Calculated properties

According to HSE06, a substitutional Al impurity at the Si site in β-Si3N4 (charge 0, spin 1/2, about Cs symmetry, nucleus: N with 3 Si at 1.74 to 1.76 Å, 2.82 Å from the atom with the most spin, mean of 2 alike) has an isotropic ¹⁴N hyperfine coupling a of 7.28 MHz, an axial ¹⁴N hyperfine coupling b (A∥ = a + 2b) of 6.22 MHz, a quadrupole coupling eQVzz/h of ¹⁴N of -1.28 MHz, a field-gradient asymmetry η of 0.04, a net spin on the atom (in its Voronoi cell) of 0.109 electrons and a net s spin on the atom (in its PAW sphere) of 0.004 electrons. At the PBEsol on HSE06 geometries level, the N self-interstitial neighboring a H interstitial in GaN (charge +1, spin 1/2, about C1 symmetry, nucleus: N with 1 N at 1.34 Å and 2 Ga at 1.91 to 1.92 Å, part of the defect and with the most spin) shows an isotropic ¹⁴N hyperfine coupling a of 17.6 MHz, an axial ¹⁴N hyperfine coupling b (A∥ = a + 2b) of 29.7 MHz, a quadrupole coupling eQVzz/h of ¹⁴N of -3.09 MHz and a net spin on the atom (in its Voronoi cell) of 0.568 electrons.